With VASP (PBE), we obtain for the (001) surface of Ga-containing Si at −1% strain and a relative As chemical potential of −0.1 eV a γ_surf of 0.399 J/m², a critical Δμ for surface clearing of -0.885 eV, a mean surface stress of 1.69 N/m, a distance to the nearest phase boundary of 0.78 eV and an E_seg of -0.528 eV.
Calculations on the (001) surface of Sb-containing Ge at −1.5% strain and a relative As chemical potential of −0.4 eV with r²SCAN yield a γ_surf of 0.753 J/m², a critical Δμ for surface clearing of -0.700 eV, a distance to the nearest phase boundary of 0.30 eV and an E_seg of -1.77 eV.